[GGA-PBEsol] NpBaP2O8 (C2/c), neutral vacancy on the Np sublattice (V_Np), 48-atom cell: calculated largest gap near EF = 0.626 eV, calculated electronic gap between occupied and empty levels = 0.000 eV
[r²SCAN+rVV10] MnY2AsO8(100) surface (I-4m2), 3.5 Å film: highest spin moment of any atom = 1.524 Bohr magnetons
[r²SCAN] cesium beryllium phosphide Cs4BeP2 (R-3m), (11-20)-oriented surface, 14.9 Å film: ionization potential (IP) = 2.22 eV
[optB86b-vdW] GeAsSe (C2/m), two-dimensional (2D) nanosheet, 5 layers: ionization potential (IP) = 4.84 eV
[r²SCAN] Zr2HfCN2(001) surface (I4/mmm), 13.8 Å film: density of states within about 0.2 eV of the Fermi energy = 0.255 states/eV per atom
[evGW0@r²SCAN] beryllium mercury sulfide BeHgS2 (Pmn21): calculated energy band gap = 2.27 eV
[PBEsol+SOC] Ti-Fe-Co-Sn compound TiFeCoSn (F-43m), (110)-oriented surface, 4.2 Å film (remark: doubtful): electron work function = 4.31 eV
[r²SCAN+rVV10] Y-Co-Pd compound Y4CoPd (C2/c), (001)-oriented surface, 10.2 Å film: E_surf = 1.25 J/m^2
[r²SCAN+SOC] famatinite-type Cu3AsSe4, Ru substitutional on Cu (Ru_Cu) (site 2 of 2), 1 in 12: density of states within about 0.4 eV of the Fermi energy = 0.384 states/eV per atom
[SCAN+rVV10] PtLa4SeS2 (P2/m), P substitutional on S (P_S) (site 1 of 2), 1 in 8: density of states within about 0.4 eV of the Fermi energy = 0.662 states/eV per atom
[optB86b-vdW] MnP-type nickel germanide: density of states within about 0.2 eV of the Fermi energy = 0.292 states/eV per atom
[GGA-PBEsol] Mg-Sc-Al compound Mg3Sc4Al (P4/mmm): calculated energy band gap = 0.00 eV